Computed values

When orthorhombic SnHgCu₂Te₂Se₂ [Fmm2] is calculated with AM05, the computed bandgap energy is 0.00 eV.